Calculated properties

Task: estimate the r2SCAN result for N3Y2Zr in P-3m1.
Answer: elongation of the equilibrium crystal shape 1.01, ECS flatness 1, largest {hkl} Wulff area fraction 100 %, ⟨γ⟩_Wulff 1.274 J m⁻², energy of formation for a particle 5 nanometres in size -1.808 eV atom⁻¹ and Wulff shape sphericity Ψ 0.81

Q: What does r2SCAN give for Y4AlN3 in P63/mmc?
A: The elongation of the equilibrium crystal shape is 1.09, the ECS flatness is 1, the ⟨γ⟩_Wulff is 1.48 J m⁻², the energy of formation for a particle 5 nanometres in size is -1.311 eV atom⁻¹, the Wulff shape sphericity Ψ is 0.95 and the {0001} Wulff area fraction is 5.4 %.

Q: What does r²SCAN+rVV10 give for K2Sc3Te6 in C2/m?
A: The elongation of the equilibrium crystal shape is 1.01, the ECS flatness is 1.11, the largest {hkl} Wulff area fraction is 25 %, the ⟨γ⟩_Wulff is 0.40 J m⁻², the energy of formation for a particle 5 nanometres in size is -1.264 eV atom⁻¹ and the Wulff shape sphericity Ψ is 0.92.

Q: What does r2SCAN give for GaV2O4 in I41/amd?
A: The elongation of the equilibrium crystal shape is 1, the ECS flatness is 1.02, the ⟨γ⟩_Wulff is 1.364 J m⁻² and the energy of formation for a particle 5 nanometres in size is -2.304 eV atom⁻¹.

Task: estimate the r²SCAN+rVV10 result for La4As2O in I4/mmm.
Answer: elongation of the equilibrium crystal shape 1.15, ECS flatness 1, ⟨γ⟩_Wulff 0.75 J m⁻², energy of formation for a particle 5 nanometres in size -1.625 eV atom⁻¹, Wulff shape sphericity Ψ 0.95 and {001} Wulff area fraction 11.5 %

Task: estimate the r²SCAN+rVV10 result for Cu7S20Ti10 in Cm (remark: with most of the surface rearranged).
Answer: elongation of the equilibrium crystal shape 1.08, ECS flatness 1.045, largest {hkl} Wulff area fraction 57 %, ⟨γ⟩_Wulff 0.64 J m⁻², energy of formation for a particle 5 nanometres in size -1.153 eV atom⁻¹ and Wulff shape sphericity Ψ 0.85

Q: What does r2SCAN give for GaLa3 in Pm-3m?
A: The elongation of the equilibrium crystal shape is 1, the ECS flatness is 1, the ⟨γ⟩_Wulff is 0.785 J m⁻², the energy of formation for a particle 5 nanometres in size is -0.127 eV atom⁻¹ and the Wulff shape sphericity Ψ is 0.97.

Q: What does r2SCAN give for BGdRh3 in Pm-3m?
A: The elongation of the equilibrium crystal shape is 1, the ECS flatness is 1, the largest {hkl} Wulff area fraction is 37 %, the ⟨γ⟩_Wulff is 2.175 J m⁻², the energy of formation for a particle 5 nanometres in size is -0.544 eV atom⁻¹ and the Wulff shape sphericity Ψ is 0.97.